Simulation summary

compound & space group & system & functional & remark & result \\
\hline
reaction Ti(CH3CH(CH3)O)(NH)* → Ti(CH3CH(CH3)O)* + NH* on N/Ti-terminated TiN(100) & - & - & harmonic transition-state theory on rev-vdW-DF2 & this method missed its lab check on barriers & log10 of the forward rate constant in s⁻¹ (200 °C) -16.9; log10 of the forward rate constant in s⁻¹ (300 °C) -11.6; log10 of the forward rate constant in s⁻¹ (400 °C) -7.9; log10 of the backward rate constant in s⁻¹ (300 °C, per site at unit coverages) 9.8 \\
α-cristobalite SiO$_{2}$(101) surface with a single-silanol density of 4.9 nm⁻² & - & reaction O-Zr(C5H5)(NMe2)2* + H2O + H2O → O-Zr(C5H5)(NMe2)(OH)* + HNMe2 + H2O (co-reactant's ligand exchange; following O-H* + ZrCp(NMe2)3 → O-Zr(C5H5)(NMe2)2* + HNMe2; the grafted Zr is bonded to one O of the surface), 1.63 nm² cell & transition-state theory on RPBE//r²SCAN+rVV10 & r2SCAN+rVV10 missed its lab check on barriers; a higher saddle may lie on the way; the products lie above the transition state & log10 of the rate constant of crossing the barrier in s⁻¹ (from the adsorbed state, 100 °C) 0.9; log10 of the rate constant of crossing the barrier in s⁻¹ (from the adsorbed state, 200 °C) 3.5; log10 of the rate constant of crossing the barrier in s⁻¹ (from the adsorbed state, 300 °C) 5.2; log10 of the rate constant of crossing the barrier in s⁻¹ (from the adsorbed state, 400 °C) 6.4 \\
W (wolfram) & Im-3m & interstitial S (S$_\text{i}$) diffusion & RPBE on rescaled r²SCAN geometries & not checked against measurements; the barrier differs much at the rougher settings that chose the path & migration barrier for diffusion in three dimensions (without zero-point energy) 0.19 eV; migration barrier for diffusion in three dimensions (with zero-point energy from r2SCAN) 0.17 eV \\
gas-phase reaction BiPh3 + HF → BiPh2F + C6H6 & - & - & PBE0-D3(BJ) & not checked against measurements; the barrier from the reactants' complex may be much higher & activation enthalpy at 298 K (one step, from separated reactants) 63.2 kJ/mol; activation entropy at 298 K and 1 bar (one step, from separated reactants) -143 J/(mol K) \\
2H-MoS$_{2}$ (space group P63/mmc) doped with 2.3×10²¹ cm⁻³ nitrogen occupying 6.25% of the sulfur sites & - & bulk layered crystal, periodic array of neutral dopants, at the undoped r2SCAN+rVV10 lattice, no spin-orbit coupling & r²SCAN on r²SCAN+rVV10 geometries & not checked against measurements; its carriers are neither clearly free nor bound; the valence band edge is ill-defined & shift on doping of the lowest level into which the valence band edge splits -0.461 eV; spectral weight of the lowest level into which the valence band edge splits 47 %; shift on doping of the second-lowest level into which the valence band edge splits 0.777 eV; spectral weight of the second-lowest level into which the valence band edge splits 45 % \\
F_i defect in amorphous In-Zn oxide, cation ratio In:Zn = 5:1 & - & charge -1, as a fluoride ion, with F bonded to Zn at 1.94 Å, In at 2.15 Å & r2SCAN meta-GGA & a learned potential made the glass & highest harmonic wavenumber of the defect's atoms, with the host held 456 cm-1; Bader charge of that F -0.80 e \\
LiCaSn & P-6m2 & r2SCAN structure & r²SCAN+SOC & - & ballistic conductance per area (across the (0001) plane) 0.163 ×10¹⁵ S/m²; ballistic conductance per area (across the (10-10) plane) 0.215 ×10¹⁵ S/m²; ballistic conductance per area (across the (11-20) plane) 0.222 ×10¹⁵ S/m²; ballistic conductance per area (across the (10-11) plane) 0.214 ×10¹⁵ S/m² \\
isolated neutral Ar–Br diatomic system & - & lowest electronic state found, spin-unrestricted & scalar-relativistic r²SCAN & - & net number of unpaired spins (1.1 Å apart) 1; net number of unpaired spins (1.2 Å apart) 1; net number of unpaired spins (1.3 Å apart) 1; net number of unpaired spins (1.4 Å apart) 1; net number of unpaired spins (1.5 Å apart) 1; net number of unpaired spins (1.6 Å apart) 1 \\
the bcc Mo(110) / L12 Al3Zr(111) junction & - & listed from the bottom up, matched at 12:3 surface cells, strained by up to 2.9%, close-packed rows parallel & RPBE & the same calculation in r2SCAN missed its lab check; an idealized interface & work of adhesion (between the lower Mo and the upper Al3Zr) 3.17 J/m² \\
bond scission of adsorbed HCOO that gives HCO* and O* on iridium (111) & - & - & harmonic transition-state theory on rev-vdW-DF2 & this method missed its lab check on barriers & log10 of the forward rate constant in s⁻¹ (200 °C) -1.8; log10 of the forward rate constant in s⁻¹ (300 °C) 0.7; log10 of the forward rate constant in s⁻¹ (400 °C) 2.5; log10 of the backward rate constant in s⁻¹ (300 °C, per site at unit coverages) 4.5 \\
Si$_{2}$N$_{2}$O in the amorphous state & - & one H2O molecule, at one cell's bottleneck, in a ring of 6 Si, 3 N and 3 O atoms, centred 1.4 Å from the nearest atom of the undisturbed glass, closest contact H to O 1.47 Å, at the transition state & r²SCAN+rVV10 & a learned potential made the glass; for the intact gas, which may also react with the glass & Bader charge of the molecule -0.08 e; longest bond length in the molecule 1.005 Å; largest displacement of an atom of the glass 0.80 Å; strain energy of the glass 2.69 eV \\
the gas-phase ligand exchange MoOF4 + SiH3N(CH3)2 → MoO(N(CH3)2)F3 + SiH3F & - & - & r²SCAN-D4//ωB97X-D3(BJ) (ωB97X-V for some structures) & not checked against measurements & activation enthalpy at 298 K (from separated reactants, singlet path) -21.2 kJ/mol \\
zinc-blende gallium monoarsenide & F-43m & H in an interstitial position paired with antisite As on the Ga sublattice (H$_\text{i}$–As$_\text{Ga}$), in its lowest form at each charge & HSE06 hybrid DFT & - & lowest principal value of the elastic dipole (positive if it expands the crystal) (charge +1, Fermi level at the valence band top) 2.8 eV; middle principal value of the elastic dipole (positive if it expands the crystal) (charge +1, Fermi level at the valence band top) 2.8 eV; highest principal value of the elastic dipole (positive if it expands the crystal) (charge +1, Fermi level at the valence band top) 10.3 eV \\
amorphous InZnO_x (In/Zn = 1/1) & - & O atom (bonded to 2 In and 2 Zn; to 4 Zn without the defect; 1.55 Å from the defect) at an O vacancy holding one H (charge +1; as H on metal; the missing O was bonded to 3 In and 1 Zn; nearest metals In at 2.0 Å, In at 2.3 Å, In at 2.5 Å, Zn at 2.6 Å and Zn at 2.6 Å) & r2SCAN meta-GGA & such values missed their lab check; a learned potential made the glass & quadrupole coupling C_Q of ¹⁷O -1.91 MHz; field-gradient asymmetry η 0.34 \\
the aqueous conversion of [Sn(C2H4O2)(OH)(H2O)2]⁺ (distorted seesaw, singlet, ligand bound by 1 carboxyl O, protonated at carboxyl O) to [Sn(C2H3O2)(H2O)3]⁺ (square pyramidal, singlet, ligand bound by 2 carboxyl O) & - & balanced by liquid water; ligand, in any protonation state: acetate & PBE0-D3(BJ)/SMD//B3LYP-D4 with no outer waters & not checked against measurements & standard Gibbs energy change at 25 °C -8.0 kJ/mol \\
Cu_3/1T-SnS$_{2}$ (monolayer) & - & - & r²SCAN+rVV10 & this method missed its lab check; reactions weren't searched for, so a lower one may exist & energy of a form that breaks surface bonds, relative to the lowest intact form -2.16 eV \\
adsorbate-free Si(001)-(2×1) strained biaxially by −1.5% in the surface plane & - & reaction AsH3(g) → AsH2* + H* (dissociative adsorption) at the two atoms of one dimer (bare Si and bare Si), 2.29 nm² cell & transition-state theory on rev-vdW-DF2//r²SCAN+rVV10 & r2SCAN+rVV10 missed its lab check on barriers & log10 of the rate constant of crossing the barrier in s⁻¹ (from the adsorbed state, 800 °C) 10.2; log10 of the rate constant of crossing the barrier in s⁻¹ (from the adsorbed state, 1000 °C) 10.6 \\
process HF + SiH(GeH$_{3}$)$_{2}$(SiH$_{3}$) → SiF(GeH$_{3}$)$_{2}$(SiH$_{3}$) + H$_{2}$ in the aqueous phase & - & undissociated molecules at 1 mol/L in pure water, no explicit solvent & r²SCAN-D4/SMD//B3LYP-D4 & checked against only a few measurements; the continuum hydrates HF too weakly & Gibbs energy of reaction at 25 °C -74.4 kJ/mol \\
Ru (0001), bare & - & tetrakis(tert-butoxo)hafnium adsorbed on a full inhibitor layer of ethanol (bound by EtOH → C2H5O* + ½ H2; 5.7 per nm²), 1.57 nm² cell & transition-state theory on optB88-vdW//r²SCAN+rVV10 & not checked against measurements; with estimated vibrations & log10 of the rate constant of molecular desorption in s⁻¹ (150 °C) 8.5; log10 of the rate constant of molecular desorption in s⁻¹ (250 °C) 10.9; log10 of the rate constant of molecular desorption in s⁻¹ (350 °C) 12.5 \\
perovskite-type RbTaO$_{3}$ & - & stress-free, space group Amm2, pseudocubic axes a ≤ b ≤ c & r²SCAN+rVV10 & this method missed its lab check; functionals disagree on whether it's polar; the cell is polar, so this may be a frozen ferroelectric's response; one mode may be slightly unstable; the soft mode is very sensitive to the pseudopotentials & soft-mode frequency along a 16 cm-1; soft-mode frequency along b 120 cm-1; soft-mode frequency along c 120 cm-1; soft-mode share of the ionic permittivity along a 1; soft-mode share of the ionic permittivity along b 0.64; soft-mode share of the ionic permittivity along c 0.13 \\
F on O's site in amorphous In-Ga-Zn oxide (In:Ga:Zn = 2:1:2) & - & at an O site originally bonded to Zn at 1.93 Å, Zn at 1.93 Å, In at 2.16 Å, In at 2.22 Å & r2SCAN meta-GGA & a learned potential made the glass; not checked against measurements; one site in one model & reaction energy of filling the O vacancy (negative if favourable) (from ½F2, charge 0 when empty and +1 when filled, Fermi level at the conduction band minimum) -4.92 eV; reaction energy of filling the O vacancy (negative if favourable) (from ½F2, charge +2 when empty and +1 when filled, Fermi level at the conduction band minimum) -4.69 eV \\
the gas-phase reaction Zn(OtBu)2 + HF → ZnF(OtBu) + tBuOH & - & - & transition-state theory on PBE0-D3(BJ) & not checked against measurements; the saddle lies below the separated products; the reactants first form a complex; the barrier from the reactants' complex may be much higher & log10 of the rate per molecule in s⁻¹ under 100 Pa of the co-reactant (400 °C) 6.5 \\
TiO$_{2}$ in the anatase structure with 1 interstitial Sc accompanying 3 Sc-for-Ti substitution per 12 formula units & - & lowest arrangement found, stress-free, space group P1, the ideal anatase cell's axes a ≤ b, single domain at 0 K and fixed strain & r²SCAN+rVV10 with PBEsol's Born charges and ε∞ & this method missed its lab check; functionals disagree over twofold along one direction; the cell is polar, so this may be a frozen ferroelectric's response & mean static permittivity 43.3; static permittivity along a 33.8; static permittivity along b 76.3; static permittivity along c 19.8 \\
wurtzite aluminium nitride & P6$_{3}$mc & Ni incorporated on the Al sublattice (NiAl), net spin 3 μB at charge 0 and 2 μB at charge -1 & HSE06 hybrid DFT & - & mass-weighted displacement ΔQ between the charge states (0/-1) 0.86 amu^½ Å; largest displacement of an atom between the charge states (0/-1) 0.12 Å \\
Sc/V co-substituted Pca2₁ ZrO$_{2}$ (Sc on 3.12% of cation sites, V on 3.12% of cation sites) & - & stress-free, one quasi-random Zr30ScVO64 cell & DFT-LDA & not checked against measurements & lattice constant a 5.217 Å; lattice constant b 5.005 Å; lattice constant c 5.025 Å \\
amorphous InGaZnO4 of low density (5.24 g/cm³) & - & In atom (bonded to 4 O; to 5 O without the defect; 3.44 Å from the defect) at interstitial H (charge -1; as a hydroxyl; nearest metals Zn at 2.7 Å, In at 2.7 Å, Ga at 3.0 Å, Ga at 3.1 Å and In at 3.2 Å) & r2SCAN meta-GGA & such values missed their lab check, which had only other elements; a learned potential made the glass; metals trap two of the electrons, and in HSE06 such forms are almost never as stable as charge +1; includes a lasting rearrangement of the glass & quadrupole coupling C_Q of ¹¹⁵In 266 MHz; field-gradient asymmetry η 0.87 \\
isolated neutral P–Rh diatomic system & - & lowest electronic state found, positive if the Rh end is positive & scalar-relativistic r²SCAN & - & dipole moment (0.2 Å apart) 0.72 D; dipole moment (0.25 Å apart) -0.45 D; dipole moment (0.3 Å apart) -1.46 D; dipole moment (0.35 Å apart) -1.98 D; dipole moment (0.4 Å apart) -2.22 D; dipole moment (0.45 Å apart) -2.07 D \\
t-Hf$_{0.5}$Zr$_{0.5}$O$_{2}$:Cr (P42/nmc) with 12.5% Cr on the cation sublattice and 3.12% charge-compensating V_O on the O sublattice & - & stress-free, one quasi-random Hf14Zr14Cr4O62 cell & r2SCAN meta-GGA & the same calculation in r2SCAN+rVV10 missed its lab check; the tetragonal cell is distorted, and is tetragonal only on average & mean static permittivity (at fixed strain) 32.1; lowest principal static permittivity (at fixed strain) 21.4; middle principal static permittivity (at fixed strain) 36.7; highest principal static permittivity (at fixed strain) 38.3 \\
the reaction CH2OH* → CH2* + OH* on Co(0001) & - & - & harmonic transition-state theory on optB88-vdW//rev-vdW-DF2 & the same calculation in rev-vdW-DF2 missed its lab check on barriers & log10 of the forward rate constant in s⁻¹ (200 °C) 8.3; log10 of the forward rate constant in s⁻¹ (300 °C) 9.2; log10 of the forward rate constant in s⁻¹ (400 °C) 9.8; log10 of the backward rate constant in s⁻¹ (300 °C, per site at unit coverages) 0.5 \\
conversion of Rh(CH$_{2}$CHCH$_{2}$)* to CH$_{2}$CHCH$_{2}$* and Rh* on the oxygen-covered (11.9 atoms/nm²) (111) face of rhodium & - & 1.01 nm² cell & optB88-vdW//rev-vdW-DF2 & the same calculation in rev-vdW-DF2 missed its lab check on clean surfaces' barriers; the barrier may be too high, as the path starts above the reactants' lowest state; the layer rearranges into a higher form than its reference, and a lower one may exist & energy of the transition state less that on the clean surface, both relative to the gas 1.94 eV \\
w-Zn$_{0.67}$Mg$_{0.33}$O with 4.17% Ce and 4.17% compensating vacancies on the cation sublattice & - & stress-free, one quasi-random Zn28Mg16Ce2O48 cell & r²SCAN+rVV10 & - & density 4.776 g/cm³; effective polar phonon frequency (perpendicular to c) 411 cm-1; effective polar phonon frequency (along c) 318 cm-1 \\
gaseous IrCl & - & name: iridium monochloride & B2GP-PLYP-D3(BJ)//ωB97X-D3(BJ) & not checked against measurements & adiabatic ionization energy 9.09 eV \\